DFT results

formula & symmetry & system & theory & remark & result \\
\hline
Ag$_2$SbF$_8$ & C2/m, No. 12 & (001) slab, 8.8-Å-thick slab & DFT-r2SCAN & - & electron affinity 7.19 eV \\
P$_2$Te$_3$ & C2/m, No. 12 & - & r2SCAN+D3(BJ) & - & volume 25.8 Å³ per atom \\
Co2Si & Pnma & - & DFT (LDA) & - & density of states within about 0.4 eV of the Fermi level 1.060 states/eV per atom; spin polarisation near the Fermi level -5.10 %; largest spin moment on one atom 0.237 μB \\
InPd$_9$Mg$_2$ & P4/mmm, No. 123 & aluminum replacing indium (AlIn), substitution level 1/4 & rMS-RPBEl & doubtful: it includes the strain energy of another functional's geometry & substitution energy -0.84 eV \\
Bi$_2$Sr$_5$O$_2$ & P4/mmm, No. 123 & - & SevenNet-0 (machine-learned potential) & - & elastic constant C44 16.18 GPa; Poisson's ratio (Hill average) 0.354; longitudinal speed of sound in a polycrystal 3.174 km/s; transverse speed of sound in a polycrystal 1.511 km/s; elastic Debye temperature 163.4 K \\
MoO$_2$ & - & film with its surfaces parallel to the (111) planes, ~8 Å thick & DFT-HSE06 & - & largest spin moment on one atom 1.438 μB \\
Cu$_3$SrO$_4$ & Pm$\bar{3}$n, No. 223 & - & TM & - & density of states within about 0.4 eV of the Fermi level 0.414 states/eV per atom \\
Cr3C & Pnma & - & r2SCAN+rVV10 & - & density of states within about 0.4 eV of the Fermi level 0.758 states/eV per atom \\
Sc$_5$PSe$_4$ & I4/m, No. 87 & - & PET-OMAD-S (machine-learned potential) & without LO-TO splitting & highest zone-center phonon frequency 373 cm⁻¹ \\
SnZr$_3$Te$_8$ & P6$_3$mc, No. 186 & - & DFT-r2SCAN & - & density of states within about 0.4 eV of the Fermi level 0.361 states/eV per atom \\
SnPdSc & P$\bar{6}$2c, No. 190 & - & DFT-HSE06 & doubtful & density of states within about 0.4 eV of the Fermi level 0.305 states/eV per atom \\
α-V$_2$Zn$_3$O$_8$ & - & bismuth replacing vanadium (Bi$_\text{V}$), substitution level 1/4 & vdW-DF-cx & doubtful: it includes the strain energy of another functional's geometry & substitution energy 7.43 eV \\
arsenopyrite-type FeAsSe & - & (110) slab, 11.8-Å-thick slab & r2SCAN+rVV10 & doubtful: it includes the strain energy of another functional's geometry & surface energy 1.49 J/m² \\
PbZnAsSb & I2$_1$2$_1$2$_1$, No. 24 & - & DFT-r2SCAN & - & density 6.548 g/cm³; mean distance to the nearest neighbour 2.591 Å; lattice constant a 6.164 Å; lattice constant b 6.165 Å; lattice constant c 12.53 Å; mean distance from Pb to its 4 nearest neighbours 2.828 Å \\
CoSb$_2$O$_3$Br$_2$ & - & sulfur replacing oxygen (SO) (site 2 of 2) in a sheet, substitution level 1/12 & DFT-r2SCAN & not the ground state & calculated widest gap near the Fermi level 1.812 eV; calculated gap between filled and empty levels 1.812 eV \\
AlCu$_4$Sc$_5$ & - & film with its surfaces parallel to the (101) planes, film thickness ~13 Å, {510}-oriented with respect to the parent cubic axes, Au in place of the outermost Cu & DFT-r2SCAN & - & density of states within about 0.2 eV of the Fermi level 0.659 states/eV per atom; spin polarisation near the Fermi level 0.54 %; largest spin moment on one atom 0.344 μB \\